Simulation summary

Within r2SCAN, the recoil ejection of HfCl from the surface of hydroxylated monoclinic HfO2(001), with 7.6 bridging OH per nm², then modified (OH replaced by Cl: 5.7 per nm²) (kick along the outward normal to the group HfCl as a whole with ligands that it shared with its neighbours, which has 4 Hf-O, 1 Hf-Cl and 1 Cl-Hf bonds to the surface and whose Hf lies 2.52 Å below the highest atom, 1.06 nm² cell at 0 K) is found to have an average net atomic charge (Bader) per Cl atom bonded to it before the recoil is applied of -0.68 e, an average net atomic charge (Bader) per Hf atom bonded to it before the recoil is applied of 2.62 e and an average net atomic charge (Bader) per O atom bonded to it before the recoil is applied of -1.29 e. The recoil ejection of CuCl from the surface of Cl/Cu(111) at a coverage of 18.2 atoms/nm² (kick along the outward normal to the group CuCl as a whole with ligands that it shared with its neighbours, which has 1 Cu-Cu, 3 Cu-Cl and 2 Cl-Cu bonds to the surface and whose Cu lies 1.75 Å below the highest atom, 0.66 nm² cell at 0 K) was studied in r2SCAN, where its average net atomic charge (Bader) per Cl atom bonded to it before the recoil is applied equals -0.54 e and its average net atomic charge (Bader) per Cu atom bonded to it before the recoil is applied equals 0.66 e.